r2SCAN meta-GGA run on tetragonal Nb₅PdAu₄ (P4/mmm) finished: plasma energy ħω_p = 6.31 eV, root mean square (RMS) electron velocity on the Fermi surface = 6.05 ×10⁵ m/s, ρ0λ product = 8.05 ×10⁻¹⁶ Ω m², minimum plasma frequency = 4.91 eV, ωp,max = 6.91 eV, ρλ product along the best axis = 6.41 ×10⁻¹⁶ Ω m²